Crystal & Symmetry & Method & Total magnetic moment per atom [Bohr magnetons per atom] \\
\hline
molybdenum(VI) oxide (MoO$_3$) & P-1, no. 2 & r²SCAN & 0.00 \\